r2SCAN+U shifted to the HSE06 gap run on Ca2 Dy1 O6 U1 (No. 146) finished: refractive index n (λ → ∞) = 1.93, ion-clamped dielectric constant = 3.72, refractive index at 589 nm = 1.96, long-wavelength birefringence = 0.016, optical birefringence at 589 nm = 0.016, reciprocal dispersive power = 37
r2SCAN shifted to the HSE06 gap run on Ca3 Ga3 N5 (No. 2) finished: refractive index n (λ → ∞) = 2.28, ion-clamped dielectric constant = 5.20, refractive index at 589 nm = 2.38, long-wavelength birefringence = 0.061, optical birefringence at 589 nm = 0.065, reciprocal dispersive power = 16
r2SCAN shifted to the HSE06 gap run on Cs3Li2PbF9 (P-3m1) finished: refractive index n (λ → ∞) = 1.52, ion-clamped dielectric constant = 2.30, refractive index at 589 nm = 1.53, long-wavelength birefringence = 0.008, optical birefringence at 589 nm = 0.009, reciprocal dispersive power = 60
r2SCAN shifted to the HSE06 gap+SOC run on Ca2 Cs3 Pa1 Te6 (No. 12) finished: refractive index n (λ → ∞) = 2.33, ion-clamped dielectric constant = 5.44, refractive index at 589 nm = 2.63, long-wavelength birefringence = 0.064, optical birefringence at 589 nm = 0.151, direct optical absorption onset E_onset at 1 μm⁻¹ = 2.21 eV
r2SCAN shifted to the HSE06 gap+SOC run on Br5 Tl3 Zn1 (No. 140) finished: refractive index n (λ → ∞) = 2.21, ion-clamped dielectric constant = 4.89, refractive index at 589 nm = 2.33, long-wavelength birefringence = 0.048, optical birefringence at 589 nm = 0.066, reciprocal dispersive power = 13
r2SCAN shifted to the HSE06 gap run on Ga3 Rb1 (No. 119) finished: refractive index n (λ → ∞) = 4.92, ion-clamped dielectric constant = 24.3, refractive index at 589 nm = 4.74, long-wavelength birefringence = 0.589, optical birefringence at 589 nm = 1.660, direct optical absorption onset E_onset at 1 μm⁻¹ = 0.79 eV
r2SCAN+U shifted to the HSE06 gap run on Cr1 O6 Sr2 Ta1 (No. 87) finished: refractive index n (λ → ∞) = 2.08, ion-clamped dielectric constant = 4.35, refractive index at 589 nm = 2.13, long-wavelength birefringence = 0.012, optical birefringence at 589 nm = 0.013, reciprocal dispersive power = 31
r2SCAN+U shifted to the HSE06 gap run on LiMnPO₄ (LMP) (No. 62) finished: refractive index n (λ → ∞) = 1.67, ion-clamped dielectric constant = 2.79, refractive index at 589 nm = 1.68, long-wavelength birefringence = 0.007, optical birefringence at 589 nm = 0.006, reciprocal dispersive power = 67 [expt.: refractive index 1.663 (at 589 nm, least principal value), size of the birefringence 0.014 (lithiophilite, at 589 nm, approximate maximum birefringence)]
r2SCAN+rVV10 shifted to the HSE06 gap run on Cu1 Rb3 S2 (No. 167) finished: refractive index n (λ → ∞) = 1.84, ion-clamped dielectric constant = 3.38, refractive index at 589 nm = 1.91, long-wavelength birefringence = 0.144, optical birefringence at 589 nm = 0.170, reciprocal dispersive power = 16
r2SCAN shifted to the HSE06 gap run on K3 Lu1 O7 Si2 (No. 194) finished: refractive index n (λ → ∞) = 1.62, ion-clamped dielectric constant = 2.61, refractive index at 589 nm = 1.63, long-wavelength birefringence = 0.005, optical birefringence at 589 nm = 0.005, reciprocal dispersive power = 63
r2SCAN shifted to the HSE06 gap run on Cu2 S2 Se1 Te1 (No. 36) finished: refractive index n (λ → ∞) = 3.59, ion-clamped dielectric constant = 12.9, refractive index at 589 nm = 4.01, long-wavelength birefringence = 1.160, optical birefringence at 589 nm = 1.366, direct optical absorption onset E_onset at 1 μm⁻¹ = 1.15 eV
r2SCAN+rVV10 shifted to the HSE06 gap run on C₁₅H₁₀BrClO₃ (No. 2) finished: refractive index n (λ → ∞) = 1.79, ion-clamped dielectric constant = 3.21, refractive index at 589 nm = 1.84, long-wavelength birefringence = 0.302, optical birefringence at 589 nm = 0.348, reciprocal dispersive power = 21